DFT results

A (110)-cut slab of Cd$_{2}$As$_{2}$O$_{7}$ (cadmium pyroarsenate) (ca. 11 Å thick, outermost oxygen exchanged for sulfur) was studied in PBE0@PBE, where its calculated min. direct gap equals 4.001 eV.
Within r2SCAN+D3(BJ), the hafnium platinum sulfide HfPtS$_{4}$ (space group P2/m) (remark: doubtful: the cell's symmetry or starting geometry may have kept it from a lower structure) is found to have a reciprocal of the direction-averaged inverse hole effective mass of 0.665 mₑ.